First-principles data

According to r²SCAN, the (110) surface of CoCr2Se4 (C2/m) (3.4 Å film) has a vacuum work function of 5.01 eV.
At the PBEsol level, a RbNaTlBi(11-20) slab (No. 160) (10.6 Å film) shows an ionization energy of 2.99 eV.
At the r²SCAN level, NaLiS2 (No. 119) shows a me* of 0.58 m0.
At the PBEsol level, V(Ga) (q = 0) (site 2 of 4) in InGa4AlSb6 (No. 6) (24-atom cell, from the pure elements) (remark: doubtful) shows a formation enthalpy of 1.97 eV.
According to SCAN+rVV10, Au (Fm-3m) has a DOS near EF (about ±0.4 eV) of 0.274 states/eV per atom.
According to PBEsol, a HfPo(11-20) slab (No. 194) (3.7 Å film) has a specific surface energy of 0.77 J m⁻².
At the r²SCAN level, V(Nb) (q = 0) in ZrTa2NbN4 (No. 187) (32-atom cell, from the pure elements) shows a formation enthalpy of 2.38 eV.
According to r²SCAN, S(N) (next to 1 Nb, 1 Ta and 4 Ti) in Ti2TaNbN4 (No. 139) (1 in 20) (remark: doubtful) has an energy of substitution of 2.34 eV.
At the PBEsol level, a (100) film of VW (about 8 Å thick, with Zr for the outermost V) shows a DOS near EF (about ±0.2 eV) of 1.178 states/eV per atom.
According to r²SCAN+D3(BJ)+SOC, a Mo2GaC(11-20) slab (No. 160) (9.0 Å film) has a DOS near EF (about ±0.2 eV) of 0.716 states/eV per atom.
According to PBEsol, a neutral H interstitial in HfSnSi2O8 (Cmmm) (48-atom cell) has a largest atomic shift in the host crystal of 0.242 Å.
At the BEEF-vdW level, V(Nb) (q = 0) in NbRu2Fe (No. 123) (32-atom cell, from the pure elements) (remark: doubtful: it includes the strain energy of another functional's geometry) shows a formation enthalpy of 2.72 eV.